Simulation summary

HSE06 hybrid DFT gives a Sr dopant on a La site in rhombohedral lanthanum aluminate (net spin 1 μB at charge 0 and 0 μB at charge -1) (remark: such energies were too low in their lab check) an E_em for electron capture at q = 0 (vertical, if radiative) of 4.28 eV and a Franck-Condon photoionization energy for hole release from charge 0 of 1.19 eV.
HISS predicts that near-interfacial V_O defect containing 2 added F atoms, a-HfO2 on a-SiO2 (2.0 Å into the amorphous HfO2 from interface 1) (remark: one site in one model; the defect moves or rebonds away from this site; a lower structure may be missing; not checked against measurements) has a ΔE_pass relative to F2 molecules, E_F at mid-gap of a-HfO2 (negative = exothermic) of -8.06 eV and a passivation energy by reaction with 2 HF molecules and release of H2, negative if exothermic, Fermi level at midgap of amorphous HfO2 of -1.97 eV.